conversion of the ring species cyclo[C(CH2CH3)CH2CH2CH2CH]* to cyclo[C(CH2CH3)CH2CH2CHCH]* with release of H* onto Mo(110) by optB88-vdW//rev-vdW-DF2 (remark: not checked against measurements) => reaction energy (each species adsorbed separately) -0.44 eV
clean Ru(0001) surface, reaction [C5H5N]* + Ru(PhEt)(Et-chd) → [C5H5N]Ru(PhEt)* + Et-chd (Ru(PhEt)(Et-chd) = (1-ethyl-1,4-cyclohexadiene)(ethylbenzene)ruthenium) at a full inhibitor layer of pyridine (bound by pyridine → pyridine*; 2.5 per nm²), less one molecule per cell,, 1.57 nm² surface unit cell by rev-vdW-DF2//r²SCAN+rVV10 (remark: not checked against measurements; a spectator ligand has slipped on or left its metal) => reaction energy (from the separated reactants to the adsorbed products) -1.35 eV